r2SCAN predicts that Ag$_2$BO$_2$F [Cmcm] has an average net Bader charge per Ag atom of 0.64 e, an average net Bader charge per B atom of 2.44 e, an average net Bader charge per O atom of -1.42 e and an average net Bader charge per F atom of -0.87 e.